First-principles data

Q: What does GGA-PBEsol give for IrLaNbO6 [P-31c]?
A: The net moment is 0.11 μB/atom.

Q: What does r²SCAN give for Co4NbSc [F-43m]?
A: The density of states within about 0.2 eV of the Fermi level is 1.238 states/eV per atom.

Q: What does r²SCAN give for F6MgNa2Zn [R3]?
A: The density is 3.507 g/cm³, the mean distance to the nearest neighbour is 2.035 Å, the lattice constant a is 5.349 Å, the lattice constant c is 28.61 Å and the mean distance from the Zn site to its 6 nearest neighbours is 2.058 Å.

Q: What does GGA-PBEsol give for Co4Sc3Ta [P4/mmm] ((001) plane strained biaxially by +2%, remaining dimensions unchanged)?
A: The density of states within about 0.2 eV of the Fermi level is 0.953 states/eV per atom, the energy relative to the unstrained cell is 10.88 meV/atom and the mean in-plane stress, positive in tension is 6.449 GPa.